At the DFT (r2SCAN) level, an O vacancy in the interfacial region between Al₂O₃ and the In-terminated InP(001) substrate (3.3 Å into the amorphous Al2O3 from interface 2, the lower cation-terminated (001) face of InP against Al2O3, at a site bonded to 3 Al) (remark: one site in one model; a metastable level in HSE06; the same calculation in HSE06 missed its lab check) shows a transition level above valence band of InP (+1/0) of 0.74 eV.